First-principles data

1. cubic SnFeRu2 (space group Fm-3m, cubic), (331) surface: r²SCAN work function 4.4 eV
2. orthorhombic Rb2ZrO3 (rubidium zirconate) (space group Pnma, orthorhombic): r2SCAN+rVV10 magnetization M 0.0 μ_B/atom
3. tetragonal Zn4CuPt3 (space group I4/mmm, tetragonal), (116) surface: r²SCAN work function 4.7 eV
4. Sr2Pd4Zn5 (space group Fmmm), (010) surface: r²SCAN work function 2.5 eV